First-principles data

We ran r2SCAN meta-GGA on Cr4TiC5 [R-3m] and found that its enthalpy of formation is -0.17 eV/atom.